Crystal, Symmetry, Case, Method, Remark, Result
(0001) surface of β-Si3N4 bearing 6.0 NH2 and 6.0 NH per square nanometer, -, "band of the rock of CH3 bonded to N (the 3rd highest in wavenumber of 3 such; 4 modes per cell) at the reacting site before the step N-Hf(NH2)(NMe2)2* + NH3 → N-Hf(NH2)2(NMe2)* + HNMe2 (earlier: Hf(NMe2)4 binds at N-H and loses NMe2 as HNMe2, then NH3 replaces the grafted group's NMe2 with NH2, releasing HNMe2), slab model with a cell area of 1.5 nm²", r2SCAN+rVV10, such values missed their lab check in r2SCAN+rVV10, ω_harm (lowest mode of the band) 1075 cm^-1; max. harmonic freq. in the band 1102 cm^-1
α-AlF3(01-12) with one added AlF3 unit, -, "ligand transfer F* + SiI(CH3)3 → I* + SiF(CH3)3, which hands I to the added Al atom (originally bonded to 5 F), 1.92 nm² cell", rev-vdW-DF2//r2SCAN+rVV10, not checked against measurements, "adsorption energy before reaction (negative if bound) -0.87 eV; energy of reaction from the isolated reactants to the adsorbed products, without desorption -0.57 eV; reaction energy with the surface in its lowest-energy configuration found, separated reactants to separated products 0.00 eV"
interface between SiO2 and Si(001) in model 2, -, "Si dangling bond (backed by three Si, a model of the Pb1 centre) with added F near the interface, Si side of interface 2, d = 1.1 Å", DFT-HSE06, "one site in one model; the site was built around H, so may be tight; a lower structure may be missing; not checked against measurements", "energy released on binding a free F atom, with the defect in charge state 0 both before and after 5.39 eV; E_bind (isolated F atom reference, EF = E_VBM(Si), > 0 if bound) 5.34 eV; binding energy relative to an isolated F atom with the Fermi level at Si midgap (positive = bound) 5.39 eV; energy gained on binding a free fluorine atom when the Fermi level lies at the conduction band minimum of silicon 5.38 eV"
ZnO (P63mc) with V on 6.25% of the Zn sites (2.6×10²¹ cm⁻³), -, "periodic array of neutral dopants, at the undoped r2SCAN lattice, no spin-orbit coupling", LAK on r2SCAN geometries, not checked against measurements, mean energy of the lowest V d resonance in the minority spin channel of the conduction band relative to the VBM 4.33 eV; onset of the lowest minority-spin V d-derived states in the conduction band above the VBM 4.07 eV; E_top − E_VBM of the lowest minority-spin V d resonance in the conduction band 4.47 eV; occupancy of the lowest-energy minority-spin V d-like state in the CB 0.0 %; share on V of the lowest minority-spin V d level in the conduction band 56 %
vacant O site in amorphous In–W–Zn oxide (In:W:Zn = 3:1:2), -, "O environment 1In + 1Zn, 4-site mean, EF at the conduction band edge, with respect to ½O2", DFT-HSE06, "a learned potential made the glass; not checked against measurements; single trapped electrons weren't searched, and may be lower in hybrids", E_f (q = +2) 3.56 eV
amorphous In-Zn oxide (In:Zn = 2:1), -, "O atom (bonded to 3 In and 1 Zn at 2.00 to 2.30 Å), defect-free, quenched sample 8", LAK on r2SCAN geometries, such values missed their lab check; a learned potential made the glass, NQCC C_Q for ¹⁷O 1.80 MHz
"conversion of surface-bound cyclo[CCCH2CH2CCHCH2CH2] to cyclo[CCCH2CH2CCCH2CH2] by O adatoms, with OH* as co-product, on Ir(100)", -, -, harmonic transition-state theory on rev-vdW-DF2, this method missed its lab check on barriers, "log₁₀(k1/s⁻¹), forward step, per site with θ = 1 for each adsorbed reactant, T = 200 °C 2.2; log₁₀(k1/s⁻¹), forward step, per site with θ = 1 for each adsorbed reactant, T = 300 °C 4.1; log₁₀(k1/s⁻¹), forward step, per site with θ = 1 for each adsorbed reactant, T = 400 °C 5.5; log10(k_rev/s⁻¹) at 300 °C, per site at unit coverages -0.9"
cyclo[CH(SiCl3)CHCHCHCH]* + * → cyclo[CH(SiCl2)CHCHCHCH]* + Cl* on Mo/Si-terminated MoSi2(110) of the tetragonal polymorph, -, -, harmonic transition-state theory on r2SCAN+rVV10//rev-vdW-DF2, "the same calculation in rev-vdW-DF2 missed its lab check on barriers; the barrier may be far too high, as the path may not begin at the reactant's lowest pose; DFT didn't follow the whole path; the saddle is mainly another motion than the bond's breaking", "200 °C forward rate constant, log10(k/s⁻¹) 5.1; 300 °C forward rate constant, log10(k/s⁻¹) 6.3; 400 °C forward rate constant, log10(k/s⁻¹) 7.2; log10(k_rev/s⁻¹) at 300 °C, per site at unit coverages -5.8; log10 of the reactive sticking coefficient at 300 °C 0.0"
perovskite cell of 8 SrTiO3 units with co-substitution of 2 Sr by Na and 2 Ti by Ta, -, "Cm (No. 8), one SQS, σij = 0", r2SCAN+rVV10, not checked against measurements, CN_eff(Sr) 10.7; maximum atomic displacement of Sr relative to its ideal position 0.19 angstrom; mean Ti–X distance (X = bonded atom) 1.945 angstrom; shortest Ti–ligand distance 1.845 angstrom; CN_eff(Ti) 5.7; maximum atomic displacement of Ti relative to its ideal position 0.16 angstrom
interstitial H in amorphous In-Al-Zn oxide (In:Al:Zn = 3:1:2), -, "154-atom sample no. 6, Fermi level at the conduction band minimum, against ½H2", DFT-r2SCAN, a learned potential made the glass; not checked against measurements, "formation energy of the most favorable site in the +1 charge state -1.04 eV; formation energy at the energetically preferred site for net charge -1, taking only the hydride form for the -1 state 0.89 eV"
gaseous NCO, -, name: the neutral radical of the isocyanato ligand, binary-encounter-Bethe (BEB) theory on G0W0 levels//ωB97X-D3(BJ), not checked against measurements, total ionization cross section at an incident electron energy of 200 eV 3.80 Å²; total ionization cross section at an incident electron energy of 500 eV 2.38 Å²; total ionization cross section at an incident electron energy of 1000 eV 1.48 Å²
non-polar orthorhombic (Pbcn) HfO2 with Se on 3.12% of the anion sites, -, "Hf32O62Se2 supercell, zero stress", r2SCAN+rVV10, -, average volume per cation 37.14 Å^3
bare Ag(111), -, "ordered monolayer of the carboxylic acid C13H10O2 (R-COOH → RCOO* + ½ H2, R = biphenyl-4-yl), 4.63 molecules per nm², 2 per cell", optB88-vdW on rev-vdW-DF2 geometries, not checked against measurements; noisy by about 0.05 eV, Φ_bare 4.78 eV
adsorbate-free (111) surface of CoSi2 with Si/Co/Si as its top three atomic layers, -, "Hf atom (bonded to 3 N and C, and to 3 Co and Si of the surface) of intact adsorbed HfCp(NMe2)3, at a coverage of 0.91/nm²", r2SCAN ΔSCF on r2SCAN+rVV10 geometries, "not checked against measurements; partly dissociated, with a bond stretched by over 18%; less sure for a transition metal in a compound", "core-level Hf 4f7/2 binding-energy shift (relative to Hf bonded to 3 N and 5 C in gaseous HfCp(NMe2)3, after adding the adsorbate-free surface's work function) 0.77 eV; initial-state part of the Hf 4f7/2 shift (relative to Hf bonded to 3 N and 5 C in gaseous HfCp(NMe2)3, after adding the adsorbate-free surface's work function) 3.17 eV; final-state (screening) part of the Hf 4f7/2 shift (relative to Hf bonded to 3 N and 5 C in gaseous HfCp(NMe2)3, after adding the adsorbate-free surface's work function) -2.40 eV"
amorphous Ga-Zn oxide (Ga:Zn = 5:1), -, "Ga atom (bonded to 4 O; 3.68 Å from the defect) at an O vacancy holding two H (charge 0; as two H on metals; the missing O was bonded to 3 Ga; nearest metals Ga at 1.9 Å, Ga at 2.1 Å, Ga at 2.6 Å, Ga at 3.0 Å and Ga at 3.4 Å)", DFT-r2SCAN, not checked against measurements; a learned potential made the glass; with the core hole its sign may differ, initial-state Ga 1s core-level shift (CLS) from the mean Ga binding energy in the defect-free film -0.09 eV; defect-induced initial-state shift in the Ga 1s binding energy of the same atom -0.07 eV
reaction MoO2(acac)2* → MoO(acac)2* + O* on Mo(110) precovered with 9.1 CO per nm², -, "1.75 nm² cell, acac: acetylacetonate", optB88-vdW//rev-vdW-DF2, "the same calculation in rev-vdW-DF2 missed its lab check on clean surfaces' barriers; the barrier may be too high, as the path starts above the reactants' lowest state; it binds differently on the clean surface", difference in gas-referenced transition-state energy between the covered and clean surfaces (covered − clean) 2.46 eV
"adsorbed AlI on CoAl(110) (mixed Al/Co termination, O precoverage 6.6 nm⁻²)", -, periodic surface cell of 0.91 square nanometres, optB88-vdW//rev-vdW-DF2, the same calculation in rev-vdW-DF2 missed its lab check on clean surfaces, Ead (negative = bound) -3.69 eV; adsorption energy relative to that on the clean surface (positive = destabilized) -0.68 eV
amorphous In-Ga-Zn oxide (In:Ga:Zn = 1:4:1), -, "Ga atom (bonded to 5 O at 1.85 to 2.15 Å), defect-free, quenched sample 5", r2SCAN with semicore states, such values missed their lab check; a learned potential made the glass, C_Q (e²qQ/h) of ⁷¹Ga 14.3 MHz
intermediate of the gas-phase ligand exchange Ir(EtCp)(CO)2 + AlCl3 → IrCl(CO)2 + Al(EtCp)Cl2, -, "singlet, with both the reactant and the product bonds", ωB97X-D3(BJ), -, Al-C internuclear distance for the bond formed in going from reactants to products 2.02 angstrom; MBO(Al–C) for the bond formed during the reaction 0.95
the reaction Sc(CH3NCH2)* → Sc* + CH3NCH2* on Sc/Si-terminated ScSi(010) (axes c < a < b), -, -, harmonic transition-state theory on rev-vdW-DF2, this method missed its lab check on barriers, "200 °C forward rate constant, log10(k/s⁻¹) -5.8; 300 °C forward rate constant, log10(k/s⁻¹) -2.4; 400 °C forward rate constant, log10(k/s⁻¹) 0.0; log10(k_rev/s⁻¹) at 300 °C, per site at unit coverages 10.6"
cubic ZnS (F-43m) with Al on 6.25% of the Zn sites (1.6×10²¹ cm⁻³), -, "periodic array of neutral dopants, at the undoped r2SCAN lattice, no spin-orbit coupling", TASK on r2SCAN geometries, not checked against measurements, "EF − EC (rigid-band approximation, undoped host at the same electron concentration) 0.969 eV; Fermi-level DOS of the undoped crystal in the rigid-band approximation (RBA) at the same electron density n 9.6e+21 per eV per cm³"
anatase TiO2, No. 141, "titanium vacancy defect, total magnetic moment 1 μB for q = -1 and 0 μB for q = -2, metastable configuration at q = -2", DFT-r2SCAN, "one charge is never the lowest (negative U); such barriers missed their lab check, and real ones can be far lower", "electron capture barrier Eb (classical, CCD, initial charge state q = -1) 0.01 eV; Marcus barrier height for electron trapping at the defect with charge -1 0.01 eV"
"amorphous C96H54 (a-C:H, [H] = 36 at.%)", -, "reaction C=C + HBr → C(Br)-CH of one molecule with one C=C bond, at one 1.32 Å bond picked as typical, with the attacked C bonded to 3 C, and the double bond's other C to 3 C at angles of 116° and 126° to the bond, with the molecule beside it, before it reacts", r2SCAN+rVV10, the glass is a bond-switching model, "QTAIM charge of the attacked C center 0.07 e; Bader charge, other C of the double bond -0.17 e; Bader effective charge of the Br atom originating from the molecule -0.28 e; q_Bader(transferred H) 0.22 e"
"lithium-doped HfO2 in the polar Pca2_1 phase, Li on 6.25% of cation sites with compensating V_O on 4.69% of O sites", -, "σ = 0, Hf30Li2O61 SQS (one configuration), monodomain, direction 1 = longest axis, direction 3 = +P defined from the fluorite structure", r2SCAN+rVV10, "not checked against measurements; uncertain, as one strain is very soft", piezoelectric coefficient d33 -1.0 pm/V; piezoelectric coefficient d31 6.9 pm/V; piezoelectric coefficient d32 -5.3 pm/V; piezoelectric coefficient d15 8.4 pm/V; piezoelectric coefficient d24 14.9 pm/V
gaseous ScI2(OH), -, name: hydroxodiiodoscandium, G0W0@ωB97X-D3(BJ)//ωB97X-D3(BJ), not checked against measurements, "binding energy of occupied level 7 counted down from the HOMO, degenerate levels counted once 20.5 eV; binding energy of occupied level 8 counted down from the HOMO, degenerate levels counted once 30.7 eV"
bixbyite Y2O3, -, "bismuth on the yttrium site, charge -3, spin 1/2, on the Y site with 6 O at a mean 2.28 Å, about C1 symmetry, nucleus: O with 3 Y at 2.14 to 2.26 Å, 3.26 Å from the atom with the most spin", r2SCAN on HSE06 geometries, this charge is never the stable one, oxygen-17 quadrupole coupling constant (QCC) -1.26 MHz; net unpaired spin inside the atomic Voronoi polyhedron 0.019 electrons
"hydroxylated monoclinic HfO2(001), with 7.6 bridging OH per nm²", -, "F atom (bonded to Hf of the surface) of reacted HF (split into F (on Hf) and H (on O)), coverage 0.95 per nm²", PBEsol ΔSCF on r2SCAN+rVV10 geometries, "its lab check passed, but had no case like this; other products may be lower", "F 1s binding energy (referenced to the vacuum level of the adsorbate-free surface, calibrated to one measured line) 689.05 eV"
"wurtzite GaN alloyed with Ca and Ge at 4.17% and 4.17% of the cation sites, respectively", -, "0 GPa, Ga44Ca2Ge2N48 quasirandom supercell, single configuration, one polar domain", r2SCAN+rVV10, -, frozen-ion piezoelectric stress coefficient e33 -0.85 C/m²; e33^int 1.66 C/m²; clamped-ion elastic modulus C33 445 GPa
Cu2O, No. 224, "chlorine on the oxygen site, net magnetization 0 μB (q = +1), 1 μB (q = 0)", HISS, it has rearranged away from the named sites; one charge is never the lowest (negative U); this method missed its lab check, (+1/0) level relative to the valence band maximum 2.24 eV; (+1/0) level's depth below the conduction band minimum 0.61 eV
"monolayer MgCl2 on monolayer GaS (parallel, AbbA BcA stacking)", -, "site letters run upward, cations lowercase and anions uppercase, layers constrained to equal in-plane lattice constants", rev-vdW-DF2 with spin-orbit coupling, not checked against measurements, calculated VBM–CBM gap 2.39 eV
SiCl2F2 adsorbed on the Si/Ti-terminated Ti5Si3(0001) surface, -, -, RPBE//rev-vdW-DF2, the same calculation in rev-vdW-DF2 missed its lab check on binding energies; the program warned about an electronic state, adsorption free energy in the harmonic approximation at 200 °C and 10 Pa 0.32 eV; adsorption free energy in the harmonic approximation at 300 °C and 10 Pa 0.58 eV; adsorption free energy in the harmonic approximation at 400 °C and 10 Pa 0.83 eV
phosphosilicate glass with one P to eight Si (modelled as Si32P4O74), -, "reaction Si-O + CH3OH → Si-OCH3 + H-O of one molecule with one Si-O bond, at one 1.61 Å bond picked as typical, with the attacked Si bonded to 4 O, and the leaving O to 2 Si at an angle of 132° to the bond", transition-state theory on r2SCAN+rVV10, not checked against measurements; the glass is a bond-switching model; no tunnelling or back reaction, "log10 prefactor (s⁻¹, incl. ZPE term, 900 °C) 11.5"